{"compound": "Sc2(SO4)3", "space_group": "R-3c", "method": "the Bethe-Salpeter equation (on r²SCAN's bands)", "lowest singlet exciton binding energy from the Bethe–Salpeter equation [eV]": 1.658, "energy of the first bright exciton relative to the lowest singlet exciton [meV]": 171, "energy spacing from the lowest singlet exciton (S1) to the first nondark one [meV]": 163, "total oscillator strength of the lowest bright exciton [per nm³]": 0.30, "lowest bright exciton oscillator strength for optimally polarised light [per nm³]": 0.3, "exciton singlet–triplet splitting [meV]": 52.9}
{"compound": "Mg7HgTa4O18", "space_group": "No. 143", "system": "gap: G0W0", "method": "the Bethe-Salpeter equation (on r²SCAN's bands)", "lowest singlet exciton binding energy from the Bethe–Salpeter equation [eV]": 1.007, "energy of the first bright exciton relative to the lowest singlet exciton [meV]": 0.000, "energy spacing from the lowest singlet exciton (S1) to the first nondark one [meV]": 0.000, "total oscillator strength of the lowest bright exciton [per nm³]": 0.50, "lowest bright exciton oscillator strength for optimally polarised light [per nm³]": 0.8, "exciton singlet–triplet splitting [meV]": 312.2}